First-principles data

r²SCAN run on SrSn(PO4)2 (C2/c, monoclinic) finished: rms displacement u_rms of P along [100] at T = 298 K = 0.076 angstrom, r.m.s. amplitude of vibration of phosphorus parallel to the b axis at 298 K = 0.064 angstrom, rms displacement of P along c at 298 K = 0.072 angstrom, rms displacement u_rms of O along [100] at T = 298 K = 0.093 angstrom, r.m.s. amplitude of vibration of oxygen parallel to the b axis at 298 K = 0.094 angstrom, rms displacement of O along c at 298 K = 0.097 angstrom
r²SCAN run on double perovskite LiNd2OsO6 finished: rms displacement u_rms of Os along [100] at T = 298 K = 0.060 angstrom, r.m.s. amplitude of vibration of osmium parallel to the b axis at 298 K = 0.061 angstrom, rms displacement of Os along c at 298 K = 0.058 angstrom, rms displacement u_rms of O along [100] at T = 298 K = 0.083 angstrom, r.m.s. amplitude of vibration of oxygen parallel to the b axis at 298 K = 0.083 angstrom, rms displacement of O along c at 298 K = 0.081 angstrom
r²SCAN run on SrCuCrS3 (Cmcm, orthorhombic) finished: rms displacement u_rms of Sr along [100] at T = 298 K = 0.082 angstrom, r.m.s. amplitude of vibration of strontium parallel to the b axis at 298 K = 0.092 angstrom, rms displacement of Sr along c at 298 K = 0.120 angstrom, rms displacement u_rms of Cu along [100] at T = 298 K = 0.103 angstrom, r.m.s. amplitude of vibration of copper parallel to the b axis at 298 K = 0.103 angstrom, rms displacement of Cu along c at 298 K = 0.101 angstrom
r²SCAN run on MgTe2O5 (Pbcn, orthorhombic) finished: rms displacement u_rms of O along [100] at T = 298 K = 0.108 angstrom, r.m.s. amplitude of vibration of oxygen parallel to the b axis at 298 K = 0.100 angstrom, rms displacement of O along c at 298 K = 0.113 angstrom
r2SCAN+rVV10 run on CsLa2CuTeS3 (Cmcm, orthorhombic) finished: rms displacement u_rms of S along [100] at T = 298 K = 0.099 angstrom, r.m.s. amplitude of vibration of sulfur parallel to the b axis at 298 K = 0.105 angstrom, rms displacement of S along c at 298 K = 0.091 angstrom
r2SCAN+U run on Sr3YFeO6 (R-3c, rhombohedral) finished: rms displacement of Sr along c at 298 K = 0.076 angstrom, root-mean-square displacement of strontium perpendicular to the c axis at 298 K = 0.076 angstrom, rms displacement of Y along c at 298 K = 0.057 angstrom, root-mean-square displacement of yttrium perpendicular to the c axis at 298 K = 0.069 angstrom, rms displacement of Fe along c at 298 K = 0.060 angstrom, root-mean-square displacement of iron perpendicular to the c axis at 298 K = 0.073 angstrom
r2SCAN+rVV10 run on NaLiTe (Pnma, orthorhombic) finished: rms displacement u_rms of Te along [100] at T = 298 K = 0.114 angstrom, r.m.s. amplitude of vibration of tellurium parallel to the b axis at 298 K = 0.112 angstrom, rms displacement of Te along c at 298 K = 0.119 angstrom
r²SCAN run on ordered NiGe0.75Si0.25 (P2_1/m, monoclinic) finished: rms displacement u_rms of Si along [100] at T = 298 K = 0.074 angstrom, r.m.s. amplitude of vibration of silicon parallel to the b axis at 298 K = 0.073 angstrom, rms displacement of Si along c at 298 K = 0.076 angstrom
r2SCAN+rVV10 run on Ba6TeSe5 (C2/m, monoclinic) finished: rms displacement u_rms of Ba along [100] at T = 298 K = 0.107 angstrom, r.m.s. amplitude of vibration of barium parallel to the b axis at 298 K = 0.107 angstrom, rms displacement of Ba along c at 298 K = 0.108 angstrom, rms displacement u_rms of Te along [100] at T = 298 K = 0.107 angstrom, r.m.s. amplitude of vibration of tellurium parallel to the b axis at 298 K = 0.107 angstrom, rms displacement of Te along c at 298 K = 0.107 angstrom
r²SCAN run on KCuPO4 (potassium copper phosphate) (Cmce, orthorhombic) finished: rms displacement u_rms of P along [100] at T = 298 K = 0.094 angstrom, r.m.s. amplitude of vibration of phosphorus parallel to the b axis at 298 K = 0.101 angstrom, rms displacement of P along c at 298 K = 0.086 angstrom, rms displacement u_rms of O along [100] at T = 298 K = 0.124 angstrom, r.m.s. amplitude of vibration of oxygen parallel to the b axis at 298 K = 0.132 angstrom, rms displacement of O along c at 298 K = 0.107 angstrom
r2SCAN+rVV10 run on K2AsH (Cmcm, orthorhombic) finished: rms displacement u_rms of H along [100] at T = 298 K = 0.275 angstrom, r.m.s. amplitude of vibration of hydrogen parallel to the b axis at 298 K = 0.178 angstrom, rms displacement of H along c at 298 K = 0.272 angstrom
r²SCAN run on KEr(SO4)2 (potassium erbium bis(sulfate)) (P2_1/c, monoclinic) finished: rms displacement u_rms of K along [100] at T = 298 K = 0.157 angstrom, r.m.s. amplitude of vibration of potassium parallel to the b axis at 298 K = 0.114 angstrom, rms displacement of K along c at 298 K = 0.170 angstrom, rms displacement u_rms of Er along [100] at T = 298 K = 0.077 angstrom, r.m.s. amplitude of vibration of erbium parallel to the b axis at 298 K = 0.083 angstrom, rms displacement of Er along c at 298 K = 0.079 angstrom
r²SCAN run on CoSbS3 (Pnma, orthorhombic) finished: rms displacement u_rms of Co along [100] at T = 298 K = 0.078 angstrom, r.m.s. amplitude of vibration of cobalt parallel to the b axis at 298 K = 0.068 angstrom, rms displacement of Co along c at 298 K = 0.080 angstrom, rms displacement u_rms of Sb along [100] at T = 298 K = 0.110 angstrom, r.m.s. amplitude of vibration of antimony parallel to the b axis at 298 K = 0.089 angstrom, rms displacement of Sb along c at 298 K = 0.152 angstrom
r²SCAN run on Hf(CN2)2 (hafnium carbodiimide) (Pbcn, orthorhombic) finished: rms displacement u_rms of Hf along [100] at T = 298 K = 0.068 angstrom, r.m.s. amplitude of vibration of hafnium parallel to the b axis at 298 K = 0.088 angstrom, rms displacement of Hf along c at 298 K = 0.086 angstrom, rms displacement u_rms of C along [100] at T = 298 K = 0.095 angstrom, r.m.s. amplitude of vibration of carbon parallel to the b axis at 298 K = 0.114 angstrom, rms displacement of C along c at 298 K = 0.109 angstrom
r2SCAN+rVV10 run on CsTmCdTe3 (Cmcm, orthorhombic) finished: rms displacement u_rms of Cs along [100] at T = 298 K = 0.150 angstrom, r.m.s. amplitude of vibration of cesium parallel to the b axis at 298 K = 0.143 angstrom, rms displacement of Cs along c at 298 K = 0.181 angstrom, rms displacement u_rms of Tm along [100] at T = 298 K = 0.103 angstrom, r.m.s. amplitude of vibration of thulium parallel to the b axis at 298 K = 0.132 angstrom, rms displacement of Tm along c at 298 K = 0.106 angstrom
r²SCAN run on BiZrTaO6 (P-31c) finished: rms displacement of Bi along c at 298 K = 0.096 angstrom, root-mean-square displacement of bismuth perpendicular to the c axis at 298 K = 0.109 angstrom, rms displacement of Zr along c at 298 K = 0.098 angstrom, root-mean-square displacement of zirconium perpendicular to the c axis at 298 K = 0.066 angstrom, rms displacement of Ta along c at 298 K = 0.084 angstrom, root-mean-square displacement of tantalum perpendicular to the c axis at 298 K = 0.064 angstrom
r2SCAN+U run on Sr2FePdO6 (R-3, rhombohedral) finished: rms displacement of O along c at 298 K = 0.108 angstrom, root-mean-square displacement of oxygen perpendicular to the c axis at 298 K = 0.099 angstrom
r²SCAN run on Pr2SiO4(CN2) (P-1) finished: rms displacement u_rms of Pr along [100] at T = 298 K = 0.069 angstrom, r.m.s. amplitude of vibration of praseodymium parallel to the b axis at 298 K = 0.074 angstrom, rms displacement of Pr along c at 298 K = 0.076 angstrom, rms displacement u_rms of Si along [100] at T = 298 K = 0.064 angstrom, r.m.s. amplitude of vibration of silicon parallel to the b axis at 298 K = 0.070 angstrom, rms displacement of Si along c at 298 K = 0.065 angstrom
r²SCAN run on SmOCl (P4/nmm) finished: rms displacement of Sm along c at 298 K = 0.078 angstrom, root-mean-square displacement of samarium perpendicular to the c axis at 298 K = 0.069 angstrom, rms displacement of O along c at 298 K = 0.091 angstrom, root-mean-square displacement of oxygen perpendicular to the c axis at 298 K = 0.072 angstrom, rms displacement of Cl along c at 298 K = 0.096 angstrom, root-mean-square displacement of chlorine perpendicular to the c axis at 298 K = 0.112 angstrom
r2SCAN+rVV10 run on BaAgBi (P63/mmc) finished: rms displacement of Ba along c at 298 K = 0.108 angstrom, root-mean-square displacement of barium perpendicular to the c axis at 298 K = 0.112 angstrom, rms displacement of Ag along c at 298 K = 0.162 angstrom, root-mean-square displacement of silver perpendicular to the c axis at 298 K = 0.111 angstrom, rms displacement of Bi along c at 298 K = 0.141 angstrom, root-mean-square displacement of bismuth perpendicular to the c axis at 298 K = 0.093 angstrom
r²SCAN run on GaVO4 (gallium orthovanadate) (C2/m, monoclinic) finished: rms displacement u_rms of Ga along [100] at T = 298 K = 0.069 angstrom, r.m.s. amplitude of vibration of gallium parallel to the b axis at 298 K = 0.057 angstrom, rms displacement of Ga along c at 298 K = 0.074 angstrom, rms displacement u_rms of V along [100] at T = 298 K = 0.058 angstrom, r.m.s. amplitude of vibration of vanadium parallel to the b axis at 298 K = 0.068 angstrom, rms displacement of V along c at 298 K = 0.065 angstrom
r²SCAN run on Mg2AsN3 (Cmc2_1, orthorhombic) finished: rms displacement u_rms of Mg along [100] at T = 298 K = 0.070 angstrom, r.m.s. amplitude of vibration of magnesium parallel to the b axis at 298 K = 0.070 angstrom, rms displacement of Mg along c at 298 K = 0.082 angstrom, rms displacement u_rms of As along [100] at T = 298 K = 0.056 angstrom, r.m.s. amplitude of vibration of arsenic parallel to the b axis at 298 K = 0.054 angstrom, rms displacement of As along c at 298 K = 0.055 angstrom
r²SCAN run on La3Ni4Ge4 (Immm, orthorhombic) finished: rms displacement u_rms of La along [100] at T = 298 K = 0.086 angstrom, r.m.s. amplitude of vibration of lanthanum parallel to the b axis at 298 K = 0.089 angstrom, rms displacement of La along c at 298 K = 0.091 angstrom, rms displacement u_rms of Ni along [100] at T = 298 K = 0.122 angstrom, r.m.s. amplitude of vibration of nickel parallel to the b axis at 298 K = 0.114 angstrom, rms displacement of Ni along c at 298 K = 0.091 angstrom
r²SCAN run on Sr2TiO4 (distrontium titanate) (P2_1/c, monoclinic) finished: rms displacement u_rms of O along [100] at T = 298 K = 0.106 angstrom, r.m.s. amplitude of vibration of oxygen parallel to the b axis at 298 K = 0.104 angstrom, rms displacement of O along c at 298 K = 0.110 angstrom